## Na4Al4Ge12Si7 (P-43n)
r2SCAN results
net spin moment: 0.00 Bohr magnetons per atom

## Cu2SiO4 (P4_2/mcm)
r²SCAN+U results
net spin moment: 0.00 Bohr magnetons per atom

## InTe (R3m)
r²SCAN+rVV10 results
net spin moment: 0.00 Bohr magnetons per atom

## Zn4Sb7AsO16 (Pm)
r²SCAN+rVV10 results
net spin moment: 0.00 Bohr magnetons per atom

## Cs2Er2W2SiO12 (P2_12_12_1)
PBE0 results
remark: 4f moments left out
net spin moment: 0.00 Bohr magnetons per atom

## K2LiAsO4 (Pbca)
r2SCAN results
net spin moment: 0.00 Bohr magnetons per atom

## RbIn5Te8 (I-4m2)
r²SCAN+rVV10 results
net spin moment: 0.00 Bohr magnetons per atom

## Ca3SiO (Pnma)
r2SCAN results
net spin moment: 0.00 Bohr magnetons per atom

## BiScO4 (P2/c)
HSE06 results
net spin moment: 0.00 Bohr magnetons per atom

## Hg3W4Mo2Se12 (C2/m)
r²SCAN+rVV10 results
net spin moment: 0.00 Bohr magnetons per atom

## CuBS2 (Pna2_1)
r2SCAN results
net spin moment: 0.00 Bohr magnetons per atom

## LuMoC2 (P6_3/mmc)
PBEsol results
net spin moment: 0.00 Bohr magnetons per atom

## Hg2CdZnSe4 (P-42m)
r²SCAN+rVV10 results
net spin moment: 0.00 Bohr magnetons per atom

## HfZrNbAl (Amm2)
r2SCAN results
net spin moment: 0.00 Bohr magnetons per atom

## MgMoO4 (Pna2_1)
r²SCAN+U results
net spin moment: 0.00 Bohr magnetons per atom

## Ge2SiN4 (P2_1/m)
r2SCAN results
net spin moment: 0.00 Bohr magnetons per atom

## Cs2SrCdBiAs (Pbam)
r²SCAN+rVV10 results
net spin moment: 0.00 Bohr magnetons per atom

## Cu12MgAl3S16 (I-43m)
r2SCAN results
net spin moment: 0.00 Bohr magnetons per atom

## Y2W3O12 (Pbcn)
r²SCAN0 results
net spin moment: 0.00 Bohr magnetons per atom

## Fe3Al4Ti9N16 (P3m1)
r2SCAN results
net spin moment: 0.00 Bohr magnetons per atom

## Ag3PS4 (Cm)
r²SCAN+rVV10 results
net spin moment: 0.00 Bohr magnetons per atom

## LaRu2Be6 (Cmmm)
PBEsol results
net spin moment: 0.00 Bohr magnetons per atom

## NaSrCa2Nb4O12 (Pmmn)
r2SCAN results
net spin moment: 0.00 Bohr magnetons per atom

## (NH4)3Pb3BiTe4F4 (R3m)
optB86b-vdW results
net spin moment: 0.00 Bohr magnetons per atom

## HgCd(CO3)2 (R-3)
HSE06 results
net spin moment: 0.00 Bohr magnetons per atom

## Pb7Mn4O15 (Pc)
r²SCAN+U results
remark: the magnetic order is undecided
net spin moment: 0.46 Bohr magnetons per atom

## kesterite Ag2CdSnS4
r²SCAN+rVV10 results
net spin moment: 0.00 Bohr magnetons per atom

## Li3YSb2 (P-3m1)
r²SCAN+rVV10 results
net spin moment: 0.00 Bohr magnetons per atom

## BiMgCdAlTe2 (Imm2)
r²SCAN+rVV10 results
net spin moment: 0.00 Bohr magnetons per atom

## NaPO2F2 (C2/c)
r²SCAN+rVV10 results
net spin moment: 0.00 Bohr magnetons per atom

## Ag2Te (P-3m1)
rev-vdW-DF2 results
net spin moment: 0.00 Bohr magnetons per atom

## HgCd3GeTe6 (Cc)
HSE06 results
net spin moment: 0.00 Bohr magnetons per atom